- H-decorated V_O near the interface of amorphous Al₂O₃ on SnO(001), 1.1 Å from interface 1 on the amorphous Al₂O₃ side: r2SCAN+rVV10 (remark: one site in one model; a nearby site is lower; a lower state of another sort isn't counted; not checked against measurements) H binding energy at fixed charge state q = +1 (free-atom reference, positive = bound) 4.01 eV, binding energy relative to an isolated H atom (positive if bound) with the Fermi level at the valence band maximum of SnO 3.32 eV, H removal energy referenced to the free atom at EF = (Ec + Ev)/2 of SnO (positive if bound) 3.32 eV, energy gain on capture of a neutral H atom from vacuum (Fermi level at the SnO conduction-band minimum, positive if exothermic) 3.32 eV